compound; system; functional; remark; bulk modulus (Voigt–Reuss–Hill average) [GPa]; Hill average of the shear modulus, μH [GPa]
polar orthorhombic (Pca21) HfO2 with Ta on 3.12% of the cation sites and N on 1.56% of the anion sites; stress-free, one quasi-random Hf31TaO63N cell; r2SCAN meta-GGA; not checked against measurements; 222; 118